DFT results

With PBEsol, we obtain for antipolar orthorhombic (Pbca) ZrO2 with Ce on 6.25% of the cation sites (clamped to the polar phase's (001) plane at +3% biaxial strain, in its own lowest orientation, one quasi-random Zr30Ce2O64 cell) (remark: not checked against measurements) a short lattice constant of the pseudocubic cell of 4.921 angstrom, a length of the middle pseudocubic axis of 5.229 angstrom and a longest pseudocubic lattice parameter of 5.432 angstrom.
Calculations on ZrO₂ (polar orthorhombic Pca2₁) doped with Sr on 6.25% of the cation sublattice and charge-balanced by vacancies on 3.12% of O sites (Zr₃₀Sr₂O₆₂ SQS supercell, one configuration, matched to the polar phase's (111) plane at +2% biaxial strain, own lowest-energy orientation) with r2SCAN+rVV10 (remark: not checked against measurements; the best-oriented polar phase is strongly distorted) yield a short lattice constant of the pseudocubic cell of 5.130 angstrom, a length of the middle pseudocubic axis of 5.160 angstrom and a longest pseudocubic lattice parameter of 5.284 angstrom.
Calculations on monoclinic P21/c HfO₂ co-doped with Y (12.5%) and W (6.25%) on the cation sublattice (0 GPa, Hf₂₆Y₄W₂O₆₄ quasirandom supercell, single configuration) with PBEsol (remark: not checked against measurements) yield a short lattice constant of the pseudocubic cell of 5.127 angstrom, a length of the middle pseudocubic axis of 5.199 angstrom and a longest pseudocubic lattice parameter of 5.287 angstrom.
Calculations on non-polar orthorhombic (Pbcn) Hf0.75Zr0.25O2 with Al on 6.25% of the cation sites and compensating vacancies on 1.56% of the O sites (stress-free, one quasi-random Hf23Zr7Al2O63 cell) with r2SCAN (remark: not checked against measurements) yield a short lattice constant of the pseudocubic cell of 4.911 angstrom, a length of the middle pseudocubic axis of 5.190 angstrom and a longest pseudocubic lattice parameter of 5.683 angstrom.
Calculations on Al-substituted Pbca ZrO₂ (antipolar orthorhombic), Al/(all cations) = 12.5%, compensating O vacancy site fraction = 3.12% (Zr₂₈Al₄O₆₂ SQS supercell, one configuration, matched to the polar phase's (111) plane at -2% biaxial strain, own lowest-energy orientation) with r2SCAN (remark: not checked against measurements) yield a short lattice constant of the pseudocubic cell of 4.994 angstrom, a length of the middle pseudocubic axis of 5.045 angstrom and a longest pseudocubic lattice parameter of 5.172 angstrom.